Calculated properties

## rhombohedral PdGe₆₄ [#166], interstitial iodine
r2SCAN results
remark: with the framework broken
binding energy of one added I atom: -3.80 eV

## rhombohedral Ti₆GaC [#148], interstitial iodine
r2SCAN results
remark: with the framework broken
binding energy of one added I atom: -2.85 eV